First-principles data

harmonic transition-state theory on optB88-vdW//rev-vdW-DF2 predicts that the dissociation of adsorbed N₂H₄ into adsorbed NH₂NH and H on Mo(110) with 1.7 preadsorbed Cp ligands per nm² (cell cross-section 1.75 nm^2) (remark: the same calculation in rev-vdW-DF2 missed its lab check on clean surfaces' barriers) has a log10 of the rate constant of the forward reaction in s⁻¹ at 200 °C of 9.0, a log10 of the rate constant of the forward reaction in s⁻¹ at 300 °C of 9.7, a log10 of the rate constant of the forward reaction in s⁻¹ at 400 °C of 10.1 and a common logarithm of the rate constant of the back reaction in s⁻¹ per site, at 300 °C and unit coverages of -2.3.

harmonic transition-state theory on optB88-vdW//rev-vdW-DF2 gives CHCCHC* → 2 CHC* on Ir(211) (remark: the same calculation in rev-vdW-DF2 missed its lab check on barriers) a log10 of the rate constant of the forward reaction in s⁻¹ at 200 °C of -0.6, a log10 of the rate constant of the forward reaction in s⁻¹ at 300 °C of 1.9, a log10 of the rate constant of the forward reaction in s⁻¹ at 400 °C of 3.7 and a common logarithm of the rate constant of the back reaction in s⁻¹ per site, at 300 °C and unit coverages of -6.6.